DFT results

cubic BN (F4̄3m), uniaxial [001] strain of +3.6%, laterally clamped by non-SCC DFTB (tight binding) => lowest Γ-point phonon frequency excluding acoustic modes (imaginary reported as negative) 768.6 cm^-1